Calculated properties

When NbVRu2 in P4/mmm is calculated with DFT-PBEsol, the electronic DOS in a window of about ±0.2 eV centered on the Fermi energy is 0.905 states/eV per atom, the Fermi-surface average of v_F is 3.663 10⁵ m/s, the Voigt–Reuss–Hill shear modulus is 86.00 GPa, the Young's modulus (Voigt–Reuss–Hill average) is 232.5 GPa, the elastic constant C11 is 434.1 GPa and the elastic constant C12 is 145.6 GPa.

When a (10-10) slab of MgIrGe in P-62m (slab thickness = 22.8 Å) is calculated with MS0, the electronic DOS in a window of about ±0.2 eV centered on the Fermi energy is 0.408 states/eV per atom.

We ran DFT-HSE06 on the (110) surface of Ti2Te in I4/mmm (12.3 Å film) and found that its electronic DOS in a window of about ±0.2 eV centered on the Fermi energy is 0.551 states/eV per atom.

We ran DFT-HSE06 on a (100) slab of BaPt2Zn2 in I4/mmm (slab thickness = 8.6 Å) and found that its electronic DOS in a window of about ±0.2 eV centered on the Fermi energy is 0.349 states/eV per atom.

When a (101)-oriented film of Y5RuAg4 (thickness: approx. 10 Å, indexing: ordered cell, substitution: Cu for outermost Ag) is calculated with DFT-HSE06, the electronic DOS in a window of about ±0.2 eV centered on the Fermi energy is 0.654 states/eV per atom.

We ran DFT-r2SCAN on a (100) slab of Hf5CN4 in C2/m (slab thickness = 13.9 Å) and found that its electronic DOS in a window of about ±0.2 eV centered on the Fermi energy is 0.265 states/eV per atom.

When the (110) surface of Nb2Ru3In in P4/mmm (6.7 Å film) is calculated with vdW-DF-cx, the electronic DOS in a window of about ±0.2 eV centered on the Fermi energy is 0.680 states/eV per atom.

We ran DFT-r2SCAN on a (110) slab of SrAg2Al2 in P4/nmm (slab thickness = 8.8 Å) and found that its electronic DOS in a window of about ±0.2 eV centered on the Fermi energy is 0.501 states/eV per atom.